Simulation summary

## near-interface O vacancy in SiO₂/Si₃N₄, layer: amorphous Si₃N₄, distance from interface 1: 0.2 Å, bonded atoms: 2 Si
HSE06 results
remark: one site in one model; a metastable level; the glass itself may hold the carrier; the defect moves or rebonds away from this site; not converged with the cell's size; this method missed its lab check
vertical level above valence band of amorphous Si3N4 (charge +2 to +1): 2.35 eV
relaxation energy after the vertical transition (charge +2 to +1): 1.93 eV
vertical level above valence band of amorphous Si3N4 (charge +1 to +2): -0.39 eV
relaxation energy after the vertical transition (charge +1 to +2): 0.81 eV
mass-weighted displacement ΔQ between the charge states (+2/+1): 2.8 amu^½ Å